DFT results

transition-state theory on r²SCAN+rVV10 predicts that the reaction O-H* + Ru(EtCp)2 → O-Ru(EtCp)* + EtCpH (Ru(EtCp)2 = bis(ethylcyclopentadienyl)ruthenium) at a full inhibitor layer of tris(dimethylamino)(methyl)silane (bound by SiMe(NMe2)3 + H* → SiC5H15N2* + C2H7N; 1.4 per nm²) on amorphous SiO₂ film surface with an areal OH density of 4.1/nm² (1.45 nm² periodic slab, gas held at 10 Pa) (remark: not checked against measurements; one patch of a glass that a learned potential made; the slab has a lower form; with estimated vibrations) has a log10(k_des/s⁻¹) of the gaseous product at 250 °C of 5.4 and a log10 of the probability of reaction per gas-surface collision at 250 °C of -23.2.
transition-state theory on ωB97M-V//r²SCAN+rVV10 predicts that the reaction Cl* + Hf(OtBu)4 → OtBu* + HfCl(OtBu)3 (Hf(OtBu)4 = tetrakis(tert-butoxo)hafnium) on chlorinated (1̄11) surface of monoclinic HfO₂ with terminal and bridging Cl coverages of 2.3 and 6.9 nm⁻², respectively (1.31 nm² periodic slab, gas held at 10 Pa) (remark: not checked against measurements; includes the strain of a crowded layer) has a log10(k_des/s⁻¹) of the gaseous product at 250 °C of 12.0.
transition-state theory on HSE06-D3(BJ)//r²SCAN+rVV10 gives the reaction Ge-H* + B2H6 → Ge-B2H5* + H2 on H-passivated Ge(100)-2×1 with each dimer atom bonded to one H (1.28 nm² periodic slab, gas held at 10 Pa) (remark: not checked against measurements; other bonds change too) a log10(k_des/s⁻¹) of the gaseous product at 250 °C of 12.2.
transition-state theory on r²SCAN+rVV10 predicts that the reaction C2H5S* + H2O → C2H6S + OH* at a full inhibitor layer of diethyl sulfide (bound by Et2S → C2H5S* + C2H5*; 2.5 per nm²) on bare Ru(0001) (1.57 nm² cell, gas at 10 Pa) (remark: this method missed its lab check on layers' densities and losses; the reference surface relaxed to a lower form) has a log10(k_des/s⁻¹) of the gaseous product at 250 °C of 6.1 and a log10 of the probability of reaction per gas-surface collision at 250 °C of -16.3.
transition-state theory on r²SCAN+rVV10 predicts that the reaction C4H7O2* + H2 → nPrCOOH + H* at a full inhibitor layer of butanoic acid (bound by nPrCOOH → C4H7O2* + ½ H2; 5.6 per nm²) on clean (100) surface of TiN (1.78 nm² periodic slab, gas held at 10 Pa) (remark: this method missed its lab check on layers' densities and losses; other bonds change too) has a log10(k_des/s⁻¹) of the gaseous product at 250 °C of 5.7 and a log10 of the probability of reaction per gas-surface collision at 250 °C of -27.3.
transition-state theory on optB88-vdW//r²SCAN+rVV10 predicts that the reaction O-[C8H11O2Si]* + MoCl5 → O-MoCl4* + [C8H11O2Si]Cl at a full inhibitor layer of trimethoxy(phenyl)silane (bound by SiPh(OMe)3 + H* → SiC8H11O2* + CH4O; 1.8 per nm²) on amorphous Al₂O₃ film surface with an areal OH density of 7.2/nm² (1.11 nm² periodic slab, gas held at 10 Pa) (remark: not checked against measurements; a product has no bond to the surface, and might desorb; one patch of a glass that a learned potential made; other bonds change too; the separated products may be too high; the slab has a lower form; with estimated vibrations) has a log10(k_des/s⁻¹) of the gaseous product at 400 °C of 12.7.